Calculated properties

1. surface reaction MoO(OH)I<sub>2</sub>_ads → MoOI<sub>2</sub>_ads + OH_ads over Mo(321): harmonic transition-state theory on rev-vdW-DF2 (remark: this method missed its lab check on barriers; a bond is so stretched that an adsorbate may be little more than its pieces; the barrier may be far too high, as the path may not begin at the reactant's lowest pose) log10 k<sub>fwd</sub> (s⁻¹) at 200 °C 8.5, log10 k<sub>fwd</sub> (s⁻¹) at 300 °C 9.3, log10 k<sub>fwd</sub> (s⁻¹) at 400 °C 9.8, log10 of the reverse rate coefficient in s⁻¹ per surface site at 300 °C, for unit coverages of the reacting species 3.3